Simulation summary

At the r²SCAN with the RPA's correction level, CsCl-type AuLi shows a RPA-corrected average energy of a set of vacancies of 0.88 eV. According to the RPA on a set of vacancies (on r²SCAN's orbitals, as a correction to PBEsol), orthorhombic BeCoNb (space group #74) has a RPA-corrected average energy of a set of vacancies of 2.02 eV. According to r²SCAN with the RPA's correction, orthorhombic Au2CaSi (space group #63) has a RPA-corrected average energy of a set of vacancies of 1.00 eV. According to r²SCAN with the RPA's correction, L10 PdMn (space group #123) has a RPA-corrected average energy of a set of vacancies of 1.47 eV. According to r²SCAN with the RPA's correction, beta-ZrSi (space group #63) has a RPA-corrected average energy of a set of vacancies of 2.39 eV. According to r²SCAN with the RPA's correction, tetragonal ZnPd3 (space group #139) has a RPA-corrected average energy of a set of vacancies of 1.27 eV. At the r²SCAN with the RPA's correction level, θ-Ga2Cu (space group #123) shows a RPA-corrected average energy of a set of vacancies of 0.77 eV. According to r²SCAN with the RPA's correction, bcc Fe (space group Im-3m) has a RPA-corrected average energy of a set of vacancies of 2.10 eV. According to r²SCAN with the RPA's correction, L12 Pt3Ti has a RPA-corrected average energy of a set of vacancies of 1.49 eV. At the r²SCAN with the RPA's correction level, tetragonal AlFe (space group #123) shows a RPA-corrected average energy of a set of vacancies of 1.26 eV. According to r²SCAN with the RPA's correction, fcc Co has a RPA-corrected average energy of a set of vacancies of 1.71 eV. At the r²SCAN with the RPA's correction level, cubic Pt3Ho (space group #221) shows a RPA-corrected average energy of a set of vacancies of 1.94 eV. At the r²SCAN with the RPA's correction level, orthorhombic PtOs5 (space group #65) shows a RPA-corrected average energy of a set of vacancies of 2.16 eV. According to r²SCAN with the RPA's correction, B2 GaRh has a RPA-corrected average energy of a set of vacancies of 0.37 eV. According to r²SCAN with the RPA's correction, BaPt3Ga2 (space group P6/mmm) has a RPA-corrected average energy of a set of vacancies of 1.26 eV. At the r²SCAN with the RPA's correction level, tetragonal Al5CoMn (space group #123) shows a RPA-corrected average energy of a set of vacancies of 0.57 eV. According to r²SCAN with the RPA's correction, monoclinic Ni3Ge4 (space group #12) has a RPA-corrected average energy of a set of vacancies of 1.18 eV. According to r²SCAN with the RPA's correction, L12 Pd3Sn (space group Pm-3m) has a RPA-corrected average energy of a set of vacancies of 1.68 eV. According to r²SCAN with the RPA's correction, cubic Pt3Ca (space group #221) has a RPA-corrected average energy of a set of vacancies of 1.15 eV. According to r²SCAN with the RPA's correction, Pd4Ge (space group P-1) has a RPA-corrected average energy of a set of vacancies of 1.14 eV. At the r²SCAN with the RPA's correction level, CsCl-type AuY shows a RPA-corrected average energy of a set of vacancies of 1.41 eV. According to r²SCAN with the RPA's correction, B2 AlPd has a RPA-corrected average energy of a set of vacancies of 0.84 eV.